## thermal ALD of Ni2Al3 on Al-terminated Ni2Al3(10-11) from Ni(dmap)2, then Al(CH3)3, then H2, doses: 10 Pa for 2 s then 100 Pa for 10 s then 100 Pa for 10 s, with 5 s purges, dmap: 1-dimethylamino-2-propoxide
a mean-field microkinetic model on r2SCAN+rVV10//rev-vdW-DF2 (worse than guessing on published processes) results
remark: this model missed its lab check; growth from the precursor alone may be false; the precursor already loosens a ligand as it lands; the model has no sink for the precursor's carbon, so any that stays limits growth; saturation is unsure, as dense layers rebuild the surface; self-limited growth, off the film's composition
net number of Al atoms deposited per unit area per cycle at 100 °C: 0.17 atoms/nm²
net number of Ni atoms deposited per unit area per cycle at 100 °C: 0.25 atoms/nm²

## thermal ALD of ZrAl3 on Al-terminated D023-ZrAl3(110) from ZrF4, then Al(CH3CH(CH2)CH3)3, doses: 10 Pa for 2 s then 100 Pa for 10 s, with 5 s purges
a mean-field microkinetic model on RPBE//rev-vdW-DF2 (worse than guessing on published processes) results
remark: this model missed its lab check; the cycles deposit an excess of the co-reactant's metal, off the film's composition; the co-reactant alone keeps depositing its own metal
net number of Al atoms deposited per unit area per cycle at 300 °C: 90 atoms/nm²
net number of Zr atoms deposited per unit area per cycle at 300 °C: 1.8 atoms/nm²

## RuAl film grown by thermal ALD from sequential Ru₃(CO)₁₂ and Al(CH₃)₃ exposures, in that order, on Al/Ru-terminated RuAl(110), doses: 10 Pa for 2 s then 100 Pa for 10 s, with 5 s purges
a mean-field microkinetic model on rev-vdW-DF2 (worse than guessing on published processes) results
remark: this model missed its lab check; growth from the precursor alone may be false; the model has no sink for the precursor's carbon, so any that stays limits growth; saturation is unsure, as dense layers rebuild the surface; no growth of RuAl, with solid C favoured; that may be false, as this functional puts deposition too far uphill
net number of Al atoms deposited per unit area per cycle at 400 °C: 0.018 atoms/nm²
net number of Ru atoms deposited per unit area per cycle at 400 °C: 0.00 atoms/nm²

## thermal ALD of CuAl2 on Al/Cu-terminated θ-CuAl2(101) from Cu(hfac)(vtms), then Al(C2H5)3, doses: 10 Pa for 2 s then 100 Pa for 10 s, with 5 s purges, hfac: hexafluoroacetylacetonate, vtms: vinyltrimethylsilane, SiC5H12
a mean-field microkinetic model on RPBE//rev-vdW-DF2 (worse than guessing on published processes) results
remark: this model missed its lab check; the precursor already loosens a ligand as it lands; the model has no sink for the precursor's carbon, so any that stays limits growth; saturation is unsure, as dense layers rebuild the surface; no growth of CuAl2, with solid C favoured; that may be false, as this functional puts deposition too far uphill
net number of Al atoms deposited per unit area per cycle at 200 °C: 0.00 atoms/nm²
net number of Cu atoms deposited per unit area per cycle at 200 °C: 0.00 atoms/nm²